Simulation summary

| crystal | symmetry | experimental value | method | remark | formation energy [eV/atom] |
|---|---|---|---|---|---|
| ordered ZnSe<sub>0.5</sub>Te<sub>0.5</sub> | I-42d, tetragonal | - | GGA-PBEsol | - | -0.52 |
| Ge3PO4F3 | P1 | - | LDA | doubtful: it includes the strain energy of another functional's geometry | -2.08 |
| Cr<sub>2</sub>GaB | P6<sub>3</sub>/mmc, hexagonal | - | PET-OMat-S (machine-learned potential) | - | -0.09 |
| Sc4AsSe3 | Cmmm | - | GGA-PBEsol | - | -1.65 |
| InGa<sub>2</sub>AlAs<sub>4</sub> | Amm2, orthorhombic | - | GGA-PBEsol | - | -0.30 |
| Cs<sub>2</sub>Ag<sub>3</sub>H<sub>5</sub> | C2/m, monoclinic | - | optB86b-vdW | - | 0.03 |
| Ga<sub>2</sub>AlAs<sub>3</sub> | Pmm2, orthorhombic | - | PET-OMAD-S (machine-learned potential) | - | -0.35 |
| Ca<sub>3</sub>Fe<sub>2</sub>PbO<sub>9</sub> | P-3m1, trigonal | - | GGA-PBEsol | - | -1.88 |
| Nb<sub>2</sub>CuC | P6<sub>3</sub>/mmc, hexagonal | - | SevenNet-l3i5 (machine-learned potential) | - | -0.25 |
| Ta<sub>4</sub>NbMoC<sub>3</sub> | P3m1, trigonal | - | MACE-MPA-0 (machine-learned potential) | - | -0.53 |
| Cd<sub>2</sub>InPN<sub>4</sub> | Pmn2<sub>1</sub>, orthorhombic | - | WC | doubtful: it includes the strain energy of another functional's geometry | -0.28 |
| Ga<sub>3</sub>AlAsSb<sub>3</sub> | P3m1, trigonal | - | mBEEF | - | -0.24 |
| KSe<sub>8</sub> | I-4m2, tetragonal | - | HSE06 | - | -0.08 |
| HfZrTiTeS5 | P1 | - | optB86b-vdW | doubtful: it includes the strain energy of another functional's geometry | -1.49 |
| LaAg<sub>4</sub>In<sub>2</sub> | I4/mmm, tetragonal | - | AM05 | doubtful: it includes the strain energy of another functional's geometry | -0.25 |
| HfMn<sub>2</sub>Pt<sub>9</sub> | P-3m1, trigonal | - | r²SCAN | - | -0.73 |
| NiAl | Pmmn | NiAl (Pm-3m): formation enthalpy -117 kJ/mol | SCAN | doubtful: it includes the strain energy of another functional's geometry | -0.71 |
| ScB<sub>2</sub>C<sub>2</sub> | I4/mcm, tetragonal | - | HSE06 | - | -0.43 |
| SrMgO<sub>4</sub> | C2, monoclinic | - | MACE-MPA-0 (machine-learned potential) | - | -1.82 |
| TiVB4 | P6/mmm | - | r²SCAN+SOC | - | -0.94 |
| SrMgAg | I4/mmm, tetragonal | - | r²SCAN | - | -0.21 |
| Mg4Ga4P3N | I4mm | - | BEEF-vdW | - | -0.31 |
| Cd<sub>2</sub>HgSSe<sub>2</sub> | Cmc2<sub>1</sub>, orthorhombic | - | WC | - | -0.43 |
| Cr<sub>3</sub>Rh | Pm-3m, cubic | - | PET-OMat-S (machine-learned potential) | - | 0.15 |